Simulation summary

formula, space group, case, method, remark, result
4H-SiC, P63mc, "As on Si's site next to F on C's site, 4H polytype, charge +1, spin 1/2, on the hexagonal site of Si and the quasi-cubic site of C, about C1 symmetry, nucleus: Si with 4 C at 1.88 to 1.90 Å, 3.11 Å from the atom with the most spin", PBEsol on HSE06 geometries, -, net spin within the atom's Voronoi cell 0.011 electrons
m-hafnium(IV) oxide, -, "Lu–S complex (Lu_Hf–S_O), charge 0, spin 1/2, on the O site with 3 Hf at a mean 2.08 Å, about C1 symmetry, nucleus: Lu with 6 O at 2.14 to 2.31 Å and 1 S at 2.89 Å, part of the defect, 2.89 Å from the atom with the most spin", PBEsol on HSE06 geometries, this charge is never the stable one, net spin within the atom's Voronoi cell 0.024 electrons
diamond cubic elemental silicon, -, "Ga–Te complex (Ga_Si–Te_Si), charge 0, spin 1/2, about C3v symmetry, nucleus: Si with 4 Si at 2.36 Å, 4.48 Å from the atom with the most spin, mean of 3 alike, the higher in isotropic coupling's size of 2 such", r2SCAN on HSE06 geometries, the cell is far too small for this state; sensitive to the k-mesh, net spin within the atom's Voronoi cell 0.003 electrons
HfZrO4, Pc, "Y on Hf's site next to interstitial H, polar orthorhombic phase, Hf and Zr in alternate (001) planes, charge -1, spin 1/2, about C1 symmetry, nucleus: Hf with 7 O at 2.06 to 2.20 Å, 3.38 Å from the atom with the most spin", r2SCAN on HSE06 geometries, this charge is never the stable one, net spin within the atom's Voronoi cell 0.043 electrons
wurtzite gallium mononitride, -, "Ge–N complex (Ge_Ga–N_i), charge +1, spin 1/2, about C1 symmetry, nucleus: Ge with 4 N at 1.80 to 1.88 Å, part of the defect, 2.66 Å from the atom with the most spin", r2SCAN on HSE06 geometries, -, net spin within the atom's Voronoi cell 0.021 electrons
antiferrodistortive strontium titanium trioxide, -, "Pd substituting for Ti (Pd_Ti), charge -1, spin 1/2, about C1 symmetry, nucleus: Pd with 6 O at 1.99 to 2.13 Å, part of the defect and with the most spin", HSE06, some of the distortion may be the host's own, net spin within the atom's Voronoi cell 0.634 electrons; s-projected spin magnetization within the atom's PAW sphere 0.001 electrons; atomic p spin population ρp (PAW sphere) -0.003 electrons; Nd↑ − Nd↓ in the atom's PAW sphere 0.637 electrons
zinc-blende GaAs, F-43m, "Sn on Ga's site next to a vacancy of As, charge +1, spin 1/2, about Cs symmetry, nucleus: Sn with 3 As at 2.71 to 2.73 Å, part of the defect, 3.32 Å from the atom with the most spin", DD-PBE0 on HSE06 geometries, this charge is never the stable one, net spin within the atom's Voronoi cell 0.086 electrons
bixbyite yttrium sesquioxide, -, "Hf–H complex (Hf_Y–H_i), charge +1, spin 1/2, on the Y site with 6 O at a mean 2.28 Å, about C1 symmetry, nucleus: Hf with 6 O at 2.11 to 2.12 Å, part of the defect, 4.42 Å from the atom with the most spin", HSE06, this charge is never the stable one, net spin within the atom's Voronoi cell 0.001 electrons
hexagonal lanthanum sesquioxide, -, "F–vacancy complex (F_O–V_O), charge -2, spin 3/2, on the O site with 6 La at a mean 2.73 Å and the O site with 4 La at a mean 2.39 Å, about Cs symmetry, nucleus: La with 6 O at 2.41 to 2.86 Å, 3.69 Å from the atom with the most spin", PBEsol on HSE06 geometries, the ground state is unsure, net spin within the atom's Voronoi cell 0.220 electrons
monoclinic ZrO2, P21/c, "La on Zr's site next to Ta on Zr's site, charge -1, spin 1/2, about C1 symmetry, nucleus: Zr with 7 O at 2.05 to 2.27 Å, 3.41 Å from the atom with the most spin", DD-PBE0 on HSE06 geometries, -, net spin within the atom's Voronoi cell 0.013 electrons
diamond-cubic germanium, -, "substitutional Cd impurity (Cd_Ge), at the measured lattice, charge 0, spin 1, about C3v symmetry, nucleus: Cd with 4 Ge at 2.51 to 2.57 Å, part of the defect, 2.57 Å from the atom with the most spin", PBEsol on HSE06 geometries, probably depends on the cell's size; sensitive to the k-mesh, net spin within the atom's Voronoi cell 0.112 electrons
low quartz (silicon(IV) oxide), -, "C–Li complex (C_O–Li_i), charge 0, spin 1/2, about C1 symmetry, nucleus: Si with 3 O at 1.60 to 1.66 Å and 1 C at 1.86 Å, part of the defect, 1.86 Å from the atom with the most spin", HSE06, -, net spin within the atom's Voronoi cell 0.014 electrons; s-projected spin magnetization within the atom's PAW sphere -0.005 electrons; atomic p spin population ρp (PAW sphere) -0.005 electrons; Nd↑ − Nd↓ in the atom's PAW sphere 0.007 electrons
wurtzite aluminium nitride, P6_3mc, "W substituting for Al (W_Al), charge +1, spin 1, about C3v symmetry, nucleus: W with 5 N at 1.97 to 2.72 Å, part of the defect and with the most spin", DD-PBE0 on HSE06 geometries, -, net spin within the atom's Voronoi cell 1.446 electrons
α-aluminum(III) oxide, -, "C–Si complex (C_O–Si_Al), charge +2, spin 1/2, about C1 symmetry, nucleus: Si with 5 O at 1.78 to 1.92 Å and 1 C at 1.87 Å, part of the defect, 1.87 Å from the atom with the most spin", r2SCAN on HSE06 geometries, -, net spin within the atom's Voronoi cell -0.004 electrons